Calculated properties

Formula & Symmetry & Functional & Intralayer electron effective mass [m_e] & Conduction-band density-of-states effective mass [m_e] & Effective density of states at the conduction band edge at room temperature [cm^-3] & CB1–CB2 separation [eV] & Effective mass (holes) [m_e] & Intralayer hole effective mass [m_e] \\
\hline
GeH2At2 & C2/m, No. 12 & r²SCAN+rVV10 & 0.17 & 0.34 & 5.1e+18 & 0.77 & 1.1 & 0.73 \\